1. PtPd4Bi in C2/m, (010) surface, 8.5 Å film: rev-vdW-DF2 work function 4.92 eV
2. Fe3PtNi2 in Pmma, (100) surface, 5.5 Å film: DFT-PBEsol work function 4.94 eV
3. orthorhombic Pd6Au3In2Sb in Immm, no. 71, (001) facet, 12.9 Å film: DFT-PBEsol work function 4.89 eV
4. cubic HfCu2In in Fm-3m, no. 225, (110) facet, 6.7 Å film: BEEF-vdW work function 4.67 eV
5. Sn4BiTe5 in I4/m, (110) surface, 21.1 Å film: DFT (LDA) work function 3.98 eV
6. Mg5In2Sn2, (001) surface slab, about 12 Å thick (on the ordered crystal's own axes): DFT-PBEsol work function 3.71 eV
7. cubic LaYRuPd in F-43m, no. 216, (110) facet, 9.9 Å film: vdW-DF3-opt1 work function 3.44 eV
8. Bi2Sb4S4Te5, Ge substituting for Bi (next to 2 S and 4 Te) in a sheet, 1 in 4: DFT (LDA) work function 5.15 eV
9. trigonal Mg2In7 in P-31m, no. 162, (0001) facet, 21.9 Å film: BEEF-vdW (remark: doubtful: the k-mesh, or the interpolation on it, may be too coarse) work function 4.14 eV
10. DyTiGe, (001) surface slab, about 8 Å thick, with Sc for the outermost Dy: DFT-r2SCAN (remark: doubtful) work function 2.92 eV
11. BaMg3 in Fm-3m, (110) surface, 16.5 Å film: N12-SX work function 2.41 eV
12. tetragonal CuGeP2 in I-42d, no. 122, (110) facet, 3.7 Å film: DFT-r2SCAN work function 5.43 eV